DFT results

At the MACE-MPA-0 (machine-learned potential) level, Se incorporated on the S sublattice (Se_S) (site 1 of 8) in MoS8TaW2 (Cm, no. 8) (1 in 32) (remark: doubtful: it includes the strain energy of another functional's geometry) shows a ΔE_sub of 0.36 eV.

According to DFT (LDA), Sb incorporated on the P sublattice (Sb_P) in CaFeIrP2 (I-4m2, no. 119) (1 in 10) (remark: doubtful: it includes the strain energy of another functional's geometry) has a ΔE_sub of 2.86 eV.

At the r2SCAN+rVV10 level, vanadium incorporated on the Mo sublattice (site 2 of 2) in Ca3MoO6 (R-3, no. 148) (1 in 4) shows a ΔE_sub of 1.59 eV.

According to DFT-PBEsol, Se substituting for Te (site 2 of 2) in Y3SnTe2 (C2/c) (1 in 12) has a ΔE_sub of -0.71 eV.

At the DFT-r2SCAN level, Re substituting for Ni in B2 NiAl (Pm-3m) (1 in 16) shows a ΔE_sub of 1.33 eV.

According to optB88-vdW, Ge substituting for Sn (site 1 of 2) in MoReSn2S8 (P1) (1 in 6) (remark: doubtful: it includes the strain energy of another functional's geometry) has a ΔE_sub of 0.18 eV.

At the DFT-r2SCAN level, As substituting for S in NpOS (P4/nmm) (1 in 8) (remark: doubtful: the cells may be in different spin or electronic states, so their differences needn't come from the stated change) shows a ΔE_sub of 1.19 eV.

According to DFT-r2SCAN, Sb incorporated on the Si sublattice (Sb_Si) in MnNb2Si2 (P4/mbm, no. 127) (1 in 12) (remark: not the ground state) has a ΔE_sub of 2.44 eV.

According to DFT-PBEsol, N incorporated on the O sublattice (N_O) (4-fold site) in Cu2O5W (C2/m, no. 12) (1 in 20) (remark: doubtful) has a ΔE_sub of 2.71 eV.

According to DFT-PBEsol, K incorporated on the Sr sublattice (K_Sr) (14-fold site) in Bi3Sr5 (P6_3/mcm, no. 193) (1 in 20) has a ΔE_sub of 0.66 eV.

According to rVV10, Cl substituting for Te (site 2 of 2) in Pt2S2SeTe (P3m1) (1 in 6) has a ΔE_sub of -0.26 eV.

At the PET-OMat-S+D3(BJ) (machine-learned potential) level, Ti incorporated on the Ga sublattice (Ti_Ga) in chalcopyrite silver gallium selenide (1 in 8) shows a ΔE_sub of -0.49 eV.

At the DFT-r2SCAN level, P incorporated on the C sublattice (P_C) (site 2 of 2) in C3N2Zr8 (C2/m, no. 12) (1 in 6) shows a ΔE_sub of 0.72 eV.

According to mBEEF, Cd incorporated on the Cu sublattice (Cd_Cu) in stannite-type Cu2HgSnTe4 (1 in 8) (remark: doubtful: it includes the strain energy of another functional's geometry) has a ΔE_sub of -0.20 eV.

At the DFT-HSE06 level, As incorporated on the Ge sublattice (As_Ge) in CaGe2Pd5Y (P4/mmm, no. 123) (1 in 8) shows a ΔE_sub of -0.40 eV.

At the r2SCAN+D3(BJ)-ATM level, Al incorporated on the Cd sublattice (Al_Cd) (site 2 of 2) in ordered Cd0.75Hg0.25Te (I-42m, no. 121) (1 in 15) (remark: doubtful) shows a ΔE_sub of 0.73 eV.